Computed values

With RPBE//r2SCAN+rVV10, we obtain for the reaction aniline → C6H6N* + H* (by C-H scission) on bare W(110) slab (1.13 nm² surface unit cell) (remark: not checked against measurements) a reaction energy with the products still adsorbed, referenced to the separated reactants of -1.38 eV.
Calculations on tetragonal (P42/nmc) Hf0.5Zr0.5O2 with Sn on 6.25% of the cation sites (stress-free, one quasi-random Hf15Zr15Sn2O64 cell) with r2SCAN+rVV10 yield an average QTAIM atomic charge of Sn of 2.58 e, an average QTAIM atomic charge of Hf of 2.74 e, an average QTAIM atomic charge of Zr of 2.70 e and an average QTAIM atomic charge of O of -1.36 e.
With HSE06 + Boltzmann transport with a constant mean free path, we obtain for Nb3B3C (space group Cmcm) (r2SCAN structure, axes c < a < b) (remark: the same calculation in r2SCAN missed its lab check; so anisotropic that a polycrystal's value can lie far from the mean) an ordinary RH at 295 K (H ∥ a, low-field limit, negative if electron-like) of -6.35 ×10⁻¹⁰ m³/C, a 295 K ordinary Hall coeff. (low field, B along b, − for electrons, + for holes) of -1.43 ×10⁻¹⁰ m³/C, a weak-field ordinary Hall constant at 295 K for a c-axis field (positive if hole-like) of -5.84 ×10⁻¹⁰ m³/C and an ordinary ⟨RH⟩ (295 K, B → 0, orientation average) of -4.54 ×10⁻¹⁰ m³/C.
Calculations on H2O adsorbed on a full inhibitor layer of acetic acid (bound by AcOH → C2H3O* + O* + ½ H2; 3.9 per nm²) on bare Mo(110) slab (1.54 nm² surface unit cell) with rev-vdW-DF2//r2SCAN+rVV10 (remark: r2SCAN+rVV10 missed its lab check on layers' densities and losses) yield a molecular ΔE_ads (negative for binding) of -0.44 eV.
Calculations on a vacuum-separated Hf0.5Zr0.5O2 (112) slab containing 8 cation planes and constructed from the tetragonal structure (space group P42/nmc) (indexed with a = 3.6 Å, b = 3.6 Å, c = 5.2 Å, alternating Hf/Zr planes, +3% in-plane biaxial strain, unpassivated) with r2SCAN+rVV10 (remark: not checked against measurements; it may have no barrier to the lower form; only metastable) yield a γ_surf (mean of both faces, relative to the equally strained crystal) of 1.9 J/m², a total energy minus that of the strain-free bulk P21/c structure of 717.5 meV per cation, a relative energy (vs. this slab's lowest-energy structure found) of 57 meV per cation and an absolute vacuum-level difference between the two surfaces of 0.00 eV.
Calculations on the gas-phase ligand exchange ZnCl2 + SiH3N(CH3)2 → Zn(N(CH3)2)Cl + SiH3Cl with PBE0-D3(BJ)//ωB97X-D3(BJ) (remark: not checked against measurements) yield a 298 K reaction enthalpy of 72.2 kJ/mol.
Calculations on the reaction Mg(C5H5)2(g) → MgC5H5* + C5H5* (dissociative adsorption; MgC5H5 goes to the Ga atom and C5H5 to the P atom) at two top atoms that surface each other across a trough (bare Ga and bare P) on clean GaP(110) (1.25 nm² cell) with ωB97M-V//r2SCAN+rVV10 (remark: not checked against measurements) yield a ΔE_ads before reaction (negative if bound) of -1.10 eV and a ΔE_rxn from the separated reactants to the product of -0.17 eV.
With ωB97M-V//r2SCAN+rVV10, we obtain for the reaction O-H* + HfCl4 → O-HfCl3* + HCl at a full inhibitor layer of trimethoxy(propyl)silane (bound by Si(nPr)(OMe)3 + H* → SiC5H13O2* + CH4O; 2.3 per nm²) on hydroxylated m-ZrO2(-111), bridging OH coverage 4.5 nm⁻² (1.33 nm² surface unit cell) (remark: not checked against measurements; other bonds change too) a ΔETS (vs. separated reactants) of 0.33 eV, a surface reaction barrier starting from the adsorbed state of 0.77 eV, a ΔETS, inhibited minus uninhibited surface, each at its best site of 2.73 eV, a reaction energy with the products still adsorbed, referenced to the separated reactants of 0.24 eV and a reaction energy from the separated reactants to the separated products of -0.40 eV.